Si(110), H-capped at every top Si atom, with I in place of 4.8 H per nm², 1.25 nm² cell
functional: rev-vdW-DF2//r2SCAN+rVV10
remark: r2SCAN+rVV10 missed its lab check on level shifts
vacuum level offset between the modified and unmodified surfaces (modified minus unmodified), referenced to the bulk-like region of the slab: 0.48 eV

previously adsorbate-free (110) face of rutile-structure SnO₂ in which 2 fluorine atoms take the place of each of 3.1 oxygen atoms per nm², 1.29 nm² cell
functional: rev-vdW-DF2//r2SCAN+rVV10
remark: sensitive to the slab's thickness
vacuum level offset between the modified and unmodified surfaces (modified minus unmodified), referenced to the bulk-like region of the slab: 1.13 eV

HBr/m-HfO₂(1̄11) at a coverage of 5.3 HBr per nm², starting from the clean surface, 1.31 nm² cell
functional: RPBE//r2SCAN+rVV10
remark: a rebuilt layer, which a real surface needn't reach
vacuum level offset between the modified and unmodified surfaces (modified minus unmodified), referenced to the bulk-like region of the slab: 0.93 eV

β-Si₃N₄(101̄0) (4.5 NH₂/nm², 4.5 NH/nm²) after uptake of 3.0 HCl/nm², 1.32 nm² cell
functional: r2SCAN+rVV10
vacuum level offset between the modified and unmodified surfaces (modified minus unmodified), referenced to the bulk-like region of the slab: 1.47 eV

structurally rearranged, initially clean (001) face of monoclinic ZrO₂ that has adsorbed 11.2 HF molecules per square nanometer, 1.07 nm² cell
functional: RPBE//r2SCAN+rVV10
remark: a rebuilt layer, which a real surface needn't reach
vacuum level offset between the modified and unmodified surfaces (modified minus unmodified), referenced to the bulk-like region of the slab: -0.77 eV

restructured pre-fluorinated w-ZnO(101̄0) carrying F, after O-to-F exchange of 2.2 O nm⁻² at 2 F per O removed, 1.34 nm² cell
functional: r2SCAN+rVV10
remark: a rebuilt layer, which a real surface needn't reach
vacuum level offset between the modified and unmodified surfaces (modified minus unmodified), referenced to the bulk-like region of the slab: 0.06 eV

AlN(0001) with a 3:4 F:top-layer Al ratio, after substitution of 2.0 N nm⁻² by 3 F apiece, 1.00 nm² cell
functional: r2SCAN+rVV10
remark: a rebuilt layer, which a real surface needn't reach; the polar slab has an unscreened field
vacuum level offset between the modified and unmodified surfaces (modified minus unmodified), referenced to the bulk-like region of the slab: -0.44 eV

initially unpassivated GaN(101̄0) with hydrogen adsorbed to an areal density of 4.1 atoms/nm², 0.99 nm² cell
functional: RPBE//r2SCAN+rVV10
vacuum level offset between the modified and unmodified surfaces (modified minus unmodified), referenced to the bulk-like region of the slab: -0.02 eV

previously adsorbate-free (110) face of rutile-structure GeO₂ in which 2 fluorine atoms take the place of each of 3.7 oxygen atoms per nm², 1.07 nm² cell
functional: HSE06//r2SCAN+rVV10
remark: sensitive to the slab's thickness
vacuum level offset between the modified and unmodified surfaces (modified minus unmodified), referenced to the bulk-like region of the slab: 1.01 eV

H-passivated Ge(111) slab, one H per top Ge atom, with 4.8 H per square nanometre adsorbed on it, 1.25 nm² cell
functional: r2SCAN+rVV10
remark: a rebuilt layer, which a real surface needn't reach; this method missed its lab check on level shifts
vacuum level offset between the modified and unmodified surfaces (modified minus unmodified), referenced to the bulk-like region of the slab: 0.04 eV

diamond(100)-(2×1), with one H on each dimer atom, after replacing 11.9 H per nm² by Cl, 1.01 nm² cell
functional: rev-vdW-DF2//r2SCAN+rVV10
remark: r2SCAN+rVV10 missed its lab check on level shifts
vacuum level offset between the modified and unmodified surfaces (modified minus unmodified), referenced to the bulk-like region of the slab: 2.25 eV

amorphous SiO₂ with free OH (rearranged, 2.8 HCl adsorbed per nm²), 1.45 nm² cell
functional: r2SCAN+rVV10
remark: a rebuilt layer, which a real surface needn't reach; one patch of a glass that a learned potential made
vacuum level offset between the modified and unmodified surfaces (modified minus unmodified), referenced to the bulk-like region of the slab: 0.33 eV

0.9 HF nm⁻² on initially bare 4H-SiC(112̄0), 1.07 nm² cell
functional: r2SCAN+rVV10
remark: this method missed its lab check on level shifts
vacuum level offset between the modified and unmodified surfaces (modified minus unmodified), referenced to the bulk-like region of the slab: 0.04 eV

initially bare a-InGaZnO₄ with 3.4 HF adsorbed per nm², 1.16 nm² cell
functional: RPBE//r2SCAN+rVV10
remark: a rebuilt layer, which a real surface needn't reach; one patch of a glass that a learned potential made
vacuum level offset between the modified and unmodified surfaces (modified minus unmodified), referenced to the bulk-like region of the slab: -0.10 eV

initially pristine α-Al₂O₃(11̄02) after substitution of 2 Br for each of 1.6 O atoms per nm², 1.22 nm² cell
functional: rev-vdW-DF2//r2SCAN+rVV10
remark: a rebuilt layer, which a real surface needn't reach
vacuum level offset between the modified and unmodified surfaces (modified minus unmodified), referenced to the bulk-like region of the slab: 0.69 eV

initially bare monoclinic WO3(001), after replacing 3.7 O per nm² by 2 F each, 1.08 nm² cell
functional: RPBE//r2SCAN+rVV10
remark: a rebuilt layer, which a real surface needn't reach
vacuum level offset between the modified and unmodified surfaces (modified minus unmodified), referenced to the bulk-like region of the slab: 1.07 eV

initially bare anatase TiO2(001), after adsorbing 0.8 HF per nm², 1.28 nm² cell
functional: rev-vdW-DF2//r2SCAN+rVV10
remark: a rebuilt layer, which a real surface needn't reach; the starting surface has a lower form
vacuum level offset between the modified and unmodified surfaces (modified minus unmodified), referenced to the bulk-like region of the slab: 0.46 eV

initially bare InP(110), after adsorbing 10.9 I per nm², 1.47 nm² cell
functional: r2SCAN+rVV10
remark: a rebuilt layer, which a real surface needn't reach; this method missed its lab check on level shifts
vacuum level offset between the modified and unmodified surfaces (modified minus unmodified), referenced to the bulk-like region of the slab: 1.23 eV